| formula | case | functional | remark | result |
|---|---|---|---|---|
| amorphous In-Zn oxide (In:Zn = 2:1) | O atom (bonded to 3 In and 1 Zn at 1.98 to 2.22 Å), defect-free, quenched sample 8 | r2SCAN with semicore states | such values missed their lab check; a learned potential made the glass | ¹⁷O quadrupole coupling constant (C_Q) -2.06 MHz |
| amorphous In-Ga-Zn oxide (In:Ga:Zn = 1:3:2) | O atom (bonded to 1 In and 2 Zn at 1.92 to 2.05 Å), defect-free, quenched sample 6 | LAK on r2SCAN geometries | such values missed their lab check; a learned potential made the glass | ¹⁷O quadrupole coupling constant (C_Q) 4.36 MHz |
| amorphous form of Ga$_{2}$O$_{3}$ | O atom (bonded to 4 Ga; 3.99 Å from the defect) at interstitial H (charge +1; as a hydroxyl; nearest metals Ga at 2.3 Å, Ga at 2.4 Å, Ga at 2.7 Å, Ga at 2.7 Å and Ga at 3.0 Å) | HSE06 on r2SCAN geometries | such values missed their lab check; a learned potential made the glass | ¹⁷O quadrupole coupling constant (C_Q) 3.91 MHz |
| amorphous Ga-Zn mixed oxide with a molar Ga-to-Zn ratio of 1:2 | O atom (bonded to 4 Zn; 3.39 Å from the defect) at an O vacancy with one H 4.0 Å away (charge -1; as H on metal; the missing O was bonded to 1 Ga and 2 Zn; the metals nearest to the vacant site are Zn at 1.4 Å, Zn at 1.7 Å, Ga at 2.1 Å, Ga at 3.1 Å and Zn at 3.2 Å) | r²SCAN | such values missed their lab check; a learned potential made the glass; metals trap two of the electrons, and in HSE06 such forms are almost never as stable as charge +1 | ¹⁷O quadrupole coupling constant (C_Q) 2.63 MHz; η$_{Q}$ 0.78 |
| amorphous In-Ga oxide (In:Ga = 2:1) | O atom (bonded to 1 In and 2 Ga at 1.82 to 2.08 Å), defect-free, quenched sample 7 | LAK on r2SCAN geometries | such values missed their lab check; a learned potential made the glass | ¹⁷O quadrupole coupling constant (C_Q) 5.56 MHz |
| amorphous In-Ga mixed oxide with a molar In-to-Ga ratio of 3:1 | O atom (bonded to 4 In; 3.56 Å from the defect) (the higher in coupling of 2 such) at an O vacancy (charge 0; the missing O was bonded to 2 In and 1 Ga; nearest metals In at 1.9 Å, In at 2.1 Å, Ga at 2.1 Å, In at 3.4 Å and In at 3.5 Å) | r²SCAN | such values missed their lab check; a learned potential made the glass; it may ionize in a larger cell | ¹⁷O quadrupole coupling constant (C_Q) -1.54 MHz; η$_{Q}$ 0.49 |
| amorphous In-Ga-Zn oxide (In:Ga:Zn = 2:3:1) | O atom (bonded to 1 In, 1 Ga and 1 Zn; 3.02 Å from the defect) at an O vacancy (charge +2; the missing O was bonded to 2 In, 1 Ga and 1 Zn; nearest metals In at 2.3 Å, Zn at 2.3 Å, In at 2.9 Å, Ga at 2.9 Å and Ga at 3.4 Å) | HSE06 on r2SCAN geometries | such values missed their lab check; a learned potential made the glass | ¹⁷O quadrupole coupling constant (C_Q) 4.68 MHz |
| amorphous Ga-Zn mixed oxide with a molar Ga-to-Zn ratio of 2:1 | O atom (bonded to 2 Ga and 1 Zn; 2.10 Å from the defect) at an O vacancy holding two H (charge +2; as one H on metal and a hydroxyl; the missing O was bonded to 2 Ga and 1 Zn; nearest metals Ga at 1.7 Å, Zn at 2.0 Å, Ga at 2.5 Å, Zn at 2.9 Å and Ga at 3.1 Å) | HSE06 on r2SCAN geometries | such values missed their lab check; a learned potential made the glass; includes a lasting rearrangement of the glass | ¹⁷O quadrupole coupling constant (C_Q) 3.94 MHz |
| amorphous In-Ga-Zn-O (In:Ga:Zn = 2:1:3) | O atom (bonded to 2 In and 2 Zn at 1.94 to 2.24 Å), defect-free, quenched sample 4 | r2SCAN with semicore states | such values missed their lab check; a learned potential made the glass | ¹⁷O quadrupole coupling constant (C_Q) 2.24 MHz |
| amorphous Ga-Zn mixed oxide with a molar Ga-to-Zn ratio of 1:1 | O atom (bonded to 3 Ga and 1 Zn; to 2 Ga and 1 Zn without the defect; 2.33 Å from the defect) at an O vacancy holding two H (charge +2; as one H on metal and a hydroxyl; the missing O was bonded to 2 Ga and 1 Zn; nearest metals Ga at 1.7 Å, Ga at 1.9 Å, Zn at 2.3 Å, Zn at 2.7 Å and Ga at 3.4 Å) | HSE06 on r2SCAN geometries | such values missed their lab check; a learned potential made the glass | ¹⁷O quadrupole coupling constant (C_Q) -3.95 MHz |
| amorphous In-Ga-Zn-O (In:Ga:Zn = 1:1:2) | O atom (bonded to 2 Ga and 1 Zn; 2.70 Å from the defect) at an O vacancy holding one H (charge -1; as H on metal; the missing O was bonded to 2 Ga and 1 Zn; nearest metals Ga at 1.5 Å, Ga at 1.7 Å, Zn at 2.1 Å, Zn at 3.2 Å and Zn at 3.4 Å) | r²SCAN | such values missed their lab check; a learned potential made the glass; metals trap two of the electrons, and in HSE06 such forms are almost never as stable as charge +1 | ¹⁷O quadrupole coupling constant (C_Q) 5.16 MHz; η$_{Q}$ 0.27 |
| amorphous In-Zn oxide (In:Zn = 1:5) | O atom (bonded to 1 In and 2 Zn; 3.16 Å from the defect) at an O vacancy holding one H (charge -1; as H on metal; the missing O was bonded to 2 In and 2 Zn; nearest metals Zn at 1.8 Å, Zn at 2.0 Å, In at 2.3 Å, In at 2.7 Å and Zn at 3.4 Å) | HSE06 on r2SCAN geometries | such values missed their lab check; a learned potential made the glass; it may ionize in a larger cell; metals trap two of the electrons, and in HSE06 such forms are almost never as stable as charge +1 | ¹⁷O quadrupole coupling constant (C_Q) 3.36 MHz |
| amorphous In-Ga-Zn oxide (In:Ga:Zn = 1:2:1) | O atom (bonded to 1 In and 2 Ga; 3.03 Å from the defect) at interstitial H (charge -1; as H on metal; nearest metals Ga at 1.6 Å, Ga at 2.7 Å, Zn at 2.7 Å, Zn at 3.0 Å and Zn at 3.3 Å) | LAK on r2SCAN geometries | such values missed their lab check; a learned potential made the glass; usually not the lowest form at this charge | ¹⁷O quadrupole coupling constant (C_Q) 5.36 MHz |
| amorphous In-Ga mixed oxide with a molar In-to-Ga ratio of 1:5 | O atom (bonded to 3 Ga at 1.81 to 1.89 Å), defect-free, quenched sample 3 | LAK on r2SCAN geometries | such values missed their lab check; a learned potential made the glass | ¹⁷O quadrupole coupling constant (C_Q) 5.39 MHz |
| amorphous In-Ga mixed oxide with a molar In-to-Ga ratio of 1:2 | O atom (bonded to 1 In and 2 Ga; 3.01 Å from the defect) at an O vacancy (charge +2; the missing O was bonded to 3 Ga; nearest metals Ga at 2.1 Å, Ga at 2.4 Å, Ga at 2.5 Å, In at 3.2 Å and Ga at 3.3 Å) | r²SCAN | such values missed their lab check; a learned potential made the glass | ¹⁷O quadrupole coupling constant (C_Q) 4.37 MHz; η$_{Q}$ 0.50 |
| amorphous In-Ga-Zn-O (In:Ga:Zn = 1:1:4) | O atom (bonded to 4 Zn; 3.97 Å from the defect) at interstitial H (charge +1; as a hydroxyl; nearest metals Zn at 2.4 Å, Zn at 2.4 Å, Zn at 2.5 Å, Zn at 2.7 Å and In at 2.7 Å) | HSE06 on r2SCAN geometries | such values missed their lab check; a learned potential made the glass | ¹⁷O quadrupole coupling constant (C_Q) 4.01 MHz |
| amorphous In-Ga-Zn-O (In:Ga:Zn = 4:1:1) | O atom (neighbours Ga at 1.90 Å (which has 4 O), In at 2.23 Å (5 O), In at 2.26 Å (6 O), In at 2.28 Å (6 O); 3.59 Å from the defect) at an O vacancy with one H 4.2 Å away (charge -1; as H on metal; the missing O was bonded to 1 In and 2 Ga; the metals nearest to the vacant site are Zn at 1.7 Å, In at 1.8 Å, In at 2.3 Å, In at 2.4 Å and Ga at 3.5 Å) | HSE06 on r2SCAN geometries | such values missed their lab check; a learned potential made the glass; metals trap two of the electrons, and in HSE06 such forms are almost never as stable as charge +1 | ¹⁷O quadrupole coupling constant (C_Q) 2.21 MHz; η$_{Q}$ 0.17 |
| amorphous In-Ga-Zn oxide (In:Ga:Zn = 2:1:2) | O atom (bonded to 2 In and 1 Zn; 1.70 Å from the defect) at interstitial H (charge -1; as a hydroxyl; nearest metals Ga at 2.3 Å, Zn at 2.4 Å, In at 2.9 Å, Zn at 3.1 Å and In at 3.3 Å) | r²SCAN | such values missed their lab check; a learned potential made the glass; the structure isn't a minimum in HSE06; metals trap two of the electrons, and in HSE06 such forms are almost never as stable as charge +1; includes a lasting rearrangement of the glass; the sign means little, as η is near 1 | ¹⁷O quadrupole coupling constant (C_Q) 3.82 MHz; η$_{Q}$ 0.90 |
| amorphous In-Ga mixed oxide with a molar In-to-Ga ratio of 1:1 | O atom (neighbours Ga at 1.90 Å (which has 4 O), In at 2.05 Å (5 O), In at 2.16 Å (5 O); 2.36 Å from the defect) at interstitial H (charge -1; as H on metal; nearest metals Ga at 1.7 Å, In at 1.9 Å, Ga at 2.9 Å, Ga at 3.0 Å and In at 3.5 Å) | r²SCAN | such values missed their lab check; a learned potential made the glass; usually not the lowest form at this charge | ¹⁷O quadrupole coupling constant (C_Q) 4.71 MHz; η$_{Q}$ 0.24 |
| amorphous In-Zn mixed oxide with a molar In-to-Zn ratio of 1:3 | O atom (bonded to 4 Zn at 1.96 to 2.08 Å), defect-free, quenched sample 6 | LAK on r2SCAN geometries | such values missed their lab check; a learned potential made the glass | ¹⁷O quadrupole coupling constant (C_Q) 1.73 MHz |
| amorphous In-Zn mixed oxide with a molar In-to-Zn ratio of 1:1 | O atom (neighbours Zn at 2.04 Å (which has 4 O), Zn at 2.05 Å (4 O), Zn at 2.07 Å (4 O), In at 2.07 Å (4 O); 2.31 Å from the defect) at an O vacancy (charge +2; the missing O was bonded to 2 In and 2 Zn; nearest metals In at 2.1 Å, In at 2.2 Å, Zn at 2.4 Å, Zn at 2.7 Å and Zn at 3.3 Å) | LAK on r2SCAN geometries | such values missed their lab check; a learned potential made the glass | ¹⁷O quadrupole coupling constant (C_Q) -4.00 MHz; η$_{Q}$ 0.20 |
| amorphous Ga-Zn mixed oxide with a molar Ga-to-Zn ratio of 1:5 | O atom (neighbours Zn at 1.95 Å (which has 4 O), Zn at 1.97 Å (4 O), Zn at 2.01 Å (4 O), Ga at 2.05 Å (3 O); 2.4 Å from the defect) at an O vacancy holding one H (charge -1; as H on metal; the missing O was bonded to 2 Ga and 1 Zn; nearest metals Ga at 1.4 Å, Ga at 1.6 Å, Zn at 1.7 Å, Zn at 3.2 Å and Zn at 3.3 Å) | HSE06 on r2SCAN geometries | such values missed their lab check; a learned potential made the glass; it may ionize in a larger cell; metals trap two of the electrons, and in HSE06 such forms are almost never as stable as charge +1 | ¹⁷O quadrupole coupling constant (C_Q) -2.57 MHz; η$_{Q}$ 0.33 |
| amorphous form of In$_{2}$O$_{3}$ | O atom (bonded to 3 In; 3.56 Å from the defect) at an O vacancy with one H 2.5 Å away (charge -1; as H on metal; the missing O was bonded to 3 In; the metals nearest to the vacant site are In at 1.7 Å, In at 2.0 Å, In at 2.5 Å, In at 3.3 Å and In at 4.0 Å) | LAK on r2SCAN geometries | such values missed their lab check; a learned potential made the glass; it may ionize in a larger cell; metals trap two of the electrons, and in HSE06 such forms are almost never as stable as charge +1 | ¹⁷O quadrupole coupling constant (C_Q) 4.79 MHz |
| amorphous In-Ga-Zn-O (In:Ga:Zn = 10:1:1) | O atom (bonded to 3 In and 1 Zn; 2.86 Å from the defect) at an O vacancy with one H 2.5 Å away (charge -1; as H on metal; the missing O was bonded to 2 In and 1 Ga; the metals nearest to the vacant site are In at 1.4 Å, Ga at 1.6 Å, In at 2.2 Å, In at 3.2 Å and In at 3.5 Å) | HSE06 on r2SCAN geometries | such values missed their lab check; a learned potential made the glass; metals trap two of the electrons, and in HSE06 such forms are almost never as stable as charge +1 | ¹⁷O quadrupole coupling constant (C_Q) -1.85 MHz |